According to HSE06 ΔSCF on r²SCAN+rVV10 geometries, a Si atom (bonded to 3 C and N) of intact adsorbed SiMe3(NMe2) on bare Si(111), with adatoms and rest atoms (2×2) (adsorbed at a surface density of 0.65 × 10¹⁴ per cm²) (remark: its lab check passed, but had no case like this; the real surface's full reconstruction is left out) has a Si 2p3/2 core ionization energy (relative to the vacuum level of the surface with no adsorbate, calibrated using one experimental peak) of 106.85 eV and a Si 2p3/2 core-level shift with respect to the substrate line of 2.74 eV.
At the HSE06 ΔSCF on r²SCAN+rVV10 geometries level, a Si atom (in I3Si; bonded to 3 I, and to O of the surface) of reacted SiI4 (split into I3Si (on Hf and O) and I (on Hf)) on hydroxylated m-HfO2(-111) with terminal and bridging OH coverages of 2.3 and 2.3 nm⁻² (adsorbed at a surface density of 0.76 × 10¹⁴ per cm²) (remark: its lab check passed, but had no case like this; other products may be lower) shows a Si 2p3/2 core ionization energy (relative to the vacuum level of the surface with no adsorbate, calibrated using one experimental peak) of 107.94 eV.
According to r²SCAN ΔSCF on r²SCAN+rVV10 geometries, a Si atom (in H2ISi; bonded to 2 H and I, and to Cl of the surface) of reacted SiH2I2 (split into ClH2ISi (with Cl from the slab, with no bond to the surface) and I (on Ge)) on chlorine-passivated Si0.5Ge0.5(100)-2×1 surface (one Cl on each dimer atom) (adsorbed at a surface density of 0.82 × 10¹⁴ per cm²) (remark: its lab check passed, but had no case like this; one random arrangement of the alloy; other products may be lower) has a Si 2p3/2 core ionization energy (relative to the vacuum level of the surface with no adsorbate, calibrated using one experimental peak) of 107.29 eV, a Si 2p3/2 core-level shift with respect to the substrate line of 1.98 eV, a Si 2p3/2 CLS in the initial-state approximation, relative to the substrate peak of 0.09 eV and a Si 2p3/2 final-state shift vs. the substrate line of 1.89 eV.
According to PBEsol ΔSCF on r²SCAN+rVV10 geometries, a surface Si atom (bonded to 4 Ni and Si, and to Pt of the adsorbate; 0.1 Å below the adsorbate-free surface's top heavy atom) beside reacted Pt(MeCp)Me3 (split into C2H6Pt (on Ni and Si), C6H7 (on Ni and Si) and CH3 (on Si)) on bare NiSi(010), in the setting Pnma, whose b is the shortest axis (coverage 0.89 per nm²) (remark: its lab check passed, but had no case like this; the thin slab distorts; the surface is metastable, as it has a lower form; other products may be lower) has a Si 2p3/2 core-level binding energy relative to EF (calibrated against one experimental peak) of 99.78 eV and a Si 2p3/2 core-level shift with respect to the substrate line of 0.02 eV.
At the HSE06 ΔSCF on r²SCAN+rVV10 geometries level, a surface Si atom (bonded to 4 O, and to Cl of the adsorbate; 1.4 Å below the adsorbate-free surface's top heavy atom) beside intact adsorbed HfCp2Cl2 on dried amorphous SiO2, with strained, exposed Si and 1.4 free OH per nm² (coverage 0.69 per nm²) (remark: its lab check passed, but had no case like this; one small patch, and a learned potential made the glass; the surface is metastable, as it has a lower form) shows a Si 2p3/2 core ionization energy (relative to the vacuum level of the surface with no adsorbate, calibrated using one experimental peak) of 109.63 eV and a Si 2p3/2 core-level shift with respect to the substrate line of 0.78 eV.
At the PBEsol ΔSCF on r²SCAN+rVV10 geometries level, a Si atom (in ClSi; bonded to Cl, and to 2 N of the surface) of reacted SiCl2 (split into ClSi (on N and Ta) and Cl (on Ta)) on distorted cubic TaN(100) without adsorbates (adsorbed at a surface density of 0.65 × 10¹⁴ per cm²) (remark: its lab check passed, but had no case like this; the thin slab distorts; the surface is metastable, as it has a lower form; includes a rearrangement of the slab; the slab is probably too thin, so it may be 0.4 eV off; other products may be lower) shows a Si 2p3/2 core-level binding energy relative to EF (calibrated against one experimental peak) of 100.54 eV.
According to HSE06 ΔSCF on r²SCAN+rVV10 geometries, a Si atom (bonded to 4 H) of intact adsorbed SiH4 on AlN(0001) slab with three F adatoms per four first-layer Al atoms (adsorbed at a surface density of 1.00 × 10¹⁴ per cm²) (remark: its lab check passed, but had no case like this; the slab has an unscreened polarization field; the slab's own field lowers the top's lines by roughly 0.55 eV against the substrate's; a bond of the surface opens) has a Si 2p3/2 core ionization energy (relative to the vacuum level of the surface with no adsorbate, calibrated using one experimental peak) of 107.14 eV.
At the HSE06 ΔSCF on r²SCAN+rVV10 geometries level, a surface Si atom (bonded to 3 N, and to C of the adsorbate; 0.2 Å below the adsorbate-free surface's top heavy atom; one of 2 alike) beside reacted SiH3(NiPr2) (split into C6H14NSi (on N and Si), H (on Si) and 2 × H (on N)) on clean β-Si3N4(0001) slab (adsorbed at a surface density of 0.67 × 10¹⁴ per cm²) (remark: its lab check passed, but had no case like this; the surface is metastable, as it has a lower form; other products may be lower) shows a Si 2p3/2 core ionization energy (relative to the vacuum level of the surface with no adsorbate, calibrated using one experimental peak) of 106.97 eV and a Si 2p3/2 core-level shift with respect to the substrate line of 0.16 eV.
At the PBEsol ΔSCF on r²SCAN+rVV10 geometries level, a surface Si atom (bonded to 3 Co and 3 Si, and to O of the adsorbate; 0.1 Å below the adsorbate-free surface's top heavy atom) beside intact adsorbed tBuOH on CoSi2(111) (bare, Si-Co-Si termination) (adsorbed at a surface density of 0.91 × 10¹⁴ per cm²) (remark: its lab check passed, but had no case like this) shows a Si 2p3/2 core-level binding energy relative to EF (calibrated against one experimental peak) of 99.82 eV and a Si 2p3/2 core-level shift with respect to the substrate line of 0.24 eV.
According to r²SCAN ΔSCF on r²SCAN+rVV10 geometries, a Si atom (in Cl2Si; bonded to 2 Cl, and to 3 O of the surface) of the adsorbed product of the step SiCl3* → SiCl2* + Cl* (earlier: Si2Cl6 dissociates at its bond to SiCl3; SiCl3 = trichlorosilyl) on bare α-Al2O3(0001) (coverage 0.73 per nm²) (remark: its lab check passed, but had no case like this; the product may have lower forms; less sure, as electrons probably drifted into a level that the hole pulls down) has a Si 2p3/2 core ionization energy (relative to the vacuum level of the surface with no adsorbate, calibrated using one experimental peak) of 108.90 eV.
According to r²SCAN ΔSCF on r²SCAN+rVV10 geometries, a Si atom (bonded to 3 O and C) of intact adsorbed (3-aminopropyl)triethoxysilane on clean Ru(0001) surface (adsorbed at a surface density of 0.63 × 10¹⁴ per cm²) (remark: its lab check passed, but had no case like this) has a Si 2p3/2 core-level binding energy relative to EF (calibrated against one experimental peak) of 102.71 eV.